xenotime YPO4 (space group I41/amd, no. 141) (temperature: 600) was studied in r2SCAN meta-GGA, where its κL along the highest-κ direction at 600 K (r2SCAN, BTE) equals 10.65 W/(m·K), its smallest principal value of the lattice thermal conductivity tensor at 600 K from the Boltzmann transport equation with r²SCAN equals 7.10 W/(m·K), its highest-to-lowest directional ratio of lattice thermal conductivity κl at 600 K obtained by solving the BTE with r2SCAN force constants equals 1.50, its isotopically pure average lattice thermal conductivity at 600 K (r2SCAN, BTE) equals 8.29 W/(m·K), its mean relative phonon linewidth at 600 K (BTE, r2SCAN) equals 1.9 % and its off-diagonal share of the lattice thermal conductivity at 600 K from r2SCAN Boltzmann transport equals 6 %.